Simulation summary

r²SCAN on HSE06 geometries run on monoclinic ZrO₂, Fe-for-Zr substitution, charge -1, spin 5/2, about C1 symmetry, nucleus: Zr with 7 O at 2.03 to 2.31 Å, 3.83 Å from the atom with the most spin (remark: hardly checked against measurements for such a metal; the isotropic part is numerically unsure by about 3 MHz; the isotropic part lacks core polarization; in a test radical the isotropic part was over 25% off the all-electron value) finished: ⁹¹Zr Fermi contact term A_iso = -3.38 MHz